We ran DFT (r2SCAN) on tetragonal Ta-Ru-Ga compound Ta4Ru5Ga in P4/mmm and found that its Im ε_inter at ħω = 3 eV is 26 and its Im ε_inter at ħω = 5 eV is 15.
When hexagonal La-Pt-Cu compound LaPt4Cu in P-6m2 is calculated with DFT (r2SCAN), the Im ε_inter at ħω = 0.5 eV is 71, the Im ε_inter at ħω = 0.75 eV is 44, the Im ε_inter at ħω = 1 eV is 36, the Im ε_inter at ħω = 1.25 eV is 39, the Im ε_inter at ħω = 1.5 eV is 33 and the Im ε_inter at ħω = 2 eV is 23.
We ran DFT (r2SCAN) on hexagonal Rh-Pd-Sn compound Rh5PdSn3 in P6_3/mcm and found that its Im ε_inter at ħω = 0.5 eV is 66, its Im ε_inter at ħω = 0.75 eV is 37, its Im ε_inter at ħω = 1 eV is 38, its Im ε_inter at ħω = 1.25 eV is 31, its Im ε_inter at ħω = 1.5 eV is 27 and its Im ε_inter at ħω = 2 eV is 19.
When hexagonal hafnium nickel arsenide Hf2NiAs2 in P6_3/mmc is calculated with DFT (r2SCAN), the Im ε_inter at ħω = 0.5 eV is 54, the Im ε_inter at ħω = 0.75 eV is 48, the Im ε_inter at ħω = 1 eV is 36, the Im ε_inter at ħω = 1.25 eV is 30, the Im ε_inter at ħω = 1.5 eV is 26 and the Im ε_inter at ħω = 2 eV is 25.
We ran DFT (r2SCAN) on tetragonal YRhBN in P4/nmm and found that its Im ε_inter at ħω = 0.5 eV is 10, its Im ε_inter at ħω = 0.75 eV is 32, its Im ε_inter at ħω = 1 eV is 36, its Im ε_inter at ħω = 1.25 eV is 14, its Im ε_inter at ħω = 1.5 eV is 9.4 and its Im ε_inter at ħω = 2 eV is 11.
When TaWTe4 in Pmn21 is calculated with r2SCAN+rVV10, the Im ε_inter at ħω = 3 eV is 10 and the Im ε_inter at ħω = 5 eV is 13.
We ran DFT (r2SCAN) on orthorhombic molybdenum rhodium phosphide MoRhP in Pnma and found that its Im ε_inter at ħω = 3 eV is 20 and its Im ε_inter at ħω = 5 eV is 12.
When Cu3Au-type NaPb3 is calculated with DFT (r2SCAN), the Im ε_inter at ħω = 3 eV is 4.9 and the Im ε_inter at ħω = 5 eV is 4.8.
We ran DFT (r2SCAN) on BiNiTe in Pmn21 and found that its Im ε_inter at ħω = 0.5 eV is 55, its Im ε_inter at ħω = 0.75 eV is 29, its Im ε_inter at ħω = 1 eV is 26, its Im ε_inter at ħω = 1.25 eV is 29, its Im ε_inter at ħω = 1.5 eV is 36 and its Im ε_inter at ħω = 2 eV is 26.
When Zr6GaSn in Pm-3 is calculated with DFT (r2SCAN), the Im ε_inter at ħω = 3 eV is 12 and the Im ε_inter at ħω = 5 eV is 8.2.
We ran DFT (r2SCAN) on orthorhombic Nb-Rh-Ir compound Nb12Rh3Ir in Pmmm and found that its Im ε_inter at ħω = 0.5 eV is 105, its Im ε_inter at ħω = 0.75 eV is 82, its Im ε_inter at ħω = 1 eV is 63, its Im ε_inter at ħω = 1.25 eV is 52, its Im ε_inter at ħω = 1.5 eV is 53 and its Im ε_inter at ħω = 2 eV is 36.
We ran DFT (r2SCAN) on Ti8Pd3Ag in P4/mmm and found that its Im ε_inter at ħω = 3 eV is 11 and its Im ε_inter at ħω = 5 eV is 9.7.
When monoclinic thallium copper selenide Tl5Cu14Se10 in C2/m is calculated with DFT (r2SCAN), the Im ε_inter at ħω = 0.5 eV is 3.4, the Im ε_inter at ħω = 0.75 eV is 2.2, the Im ε_inter at ħω = 1 eV is 3.3, the Im ε_inter at ħω = 1.25 eV is 4.9, the Im ε_inter at ħω = 1.5 eV is 6.3 and the Im ε_inter at ħω = 2 eV is 9.7.
When orthorhombic Ca-Pt-Au compound Ca2PtAu in Amm2 is calculated with DFT (r2SCAN), the Im ε_inter at ħω = 0.5 eV is 7.3, the Im ε_inter at ħω = 0.75 eV is 7.5, the Im ε_inter at ħω = 1 eV is 11, the Im ε_inter at ħω = 1.25 eV is 8.5, the Im ε_inter at ħω = 1.5 eV is 11 and the Im ε_inter at ħω = 2 eV is 16.
We ran DFT (r2SCAN) on Hf2VAuN in P4/mmm and found that its Im ε_inter at ħω = 0.5 eV is 22, its Im ε_inter at ħω = 0.75 eV is 24, its Im ε_inter at ħω = 1 eV is 15, its Im ε_inter at ħω = 1.25 eV is 17, its Im ε_inter at ħω = 1.5 eV is 17 and its Im ε_inter at ħω = 2 eV is 20.
When rhombohedral Mg-Hf-Rh compound MgHf3Rh4 in R-3m is calculated with DFT (r2SCAN), the Im ε_inter at ħω = 0.5 eV is 41, the Im ε_inter at ħω = 0.75 eV is 25, the Im ε_inter at ħω = 1 eV is 14, the Im ε_inter at ħω = 1.25 eV is 12, the Im ε_inter at ħω = 1.5 eV is 12 and the Im ε_inter at ħω = 2 eV is 9.6.